Calculated properties

## Sc2NO in No. 166
HSE results
computed E_gap: 0.00 eV

## Mg2Si in Fm-3m, -1% biaxial strain in the (001) plane
HSE results
computed E_gap: 0.51 eV
observed: unstrained Mg2Si (Fm-3m): band gap 0.78 eV (0 K)

## BeMg4SSe4 in No. 160
r²SCAN results
computed E_gap: 3.29 eV

## ordered In0.5Ga0.5 in No. 123
GGA-PBEsol results
computed E_gap: 0.00 eV

## KNa2POS3 in No. 8, biaxial ε_∥ = +1.5%, (001) plane
AM05 results
computed E_gap: 3.24 eV

## NaBa2AgBr6 in No. 146
DD-r2SCANH results
computed E_gap: 5.94 eV

## ScAlN2 in Cmmm
optB88-vdW results
computed E_gap: 0.89 eV

## pyrite-type magnesium ditelluride in No. 205
B1WC results
computed E_gap: 1.95 eV

## Y2Sc2Se3S in No. 6
SCAN results
computed E_gap: 0.00 eV

## LuInB2O6 in No. 148
LDA results
computed E_gap: 3.72 eV

## HfPtPdAu in No. 119
GGA-PBEsol results
computed E_gap: 0.00 eV

## CsBi2F7 in Cmmm, at 5 GPa
LDA results
computed E_gap: 3.64 eV

## InGa2AlP4 in No. 38
HSE results
computed E_gap: 1.91 eV

## Fr2Li3I2Br3 in No. 12
r²SCAN results
computed E_gap: 4.60 eV

## cubic NaTaO3 in Pm-3m
HSE results
computed E_gap: 3.77 eV
observed: NaTaO3 (perovskite): band gap 4.0 eV (undoped photocatalyst)

## La2Sc2InN5 in No. 160
HSE results
computed E_gap: 1.28 eV

## MgScGa in P63/mmc
N12 results
computed E_gap: 0.00 eV

## KNaTl2I4 in No. 10, [100] axis strained uniaxially by +3%
revM11 results
computed E_gap: 7.65 eV

## MoRu2Zn in No. 225, pressure: 10 GPa
HSE results
computed E_gap: 0.00 eV

## ordered Mg0.875Hg0.125O in No. 166
GGA-PBEsol results
computed E_gap: 1.43 eV

## CuHgAs in No. 186
HSE results
remark: doubtful: it relaxed to a cell whose proportions differ from the given one's by over 8%
computed E_gap: 0.00 eV

## Rb2CdZnF6 in No. 225
LDA results
computed E_gap: 3.11 eV

## Mg2La2Cu2Si3Ge in No. 5, in the unit cell of Mg2La2Ag2Si3Ge
GGA-PBEsol results
computed E_gap: 0.00 eV

## MgCd2BiClI2 in No. 6
HSE results
computed E_gap: 0.66 eV